cubic perovskite cesium cadmium fluoride (Pm-3m, no. 221), +2% equibiaxial strain in (001) | DFT-PBEsol | computed smallest direct gap 4.212 eV
Li6CdCl8 (Fm-3m) | PBE0@PBE | computed smallest direct gap 6.440 eV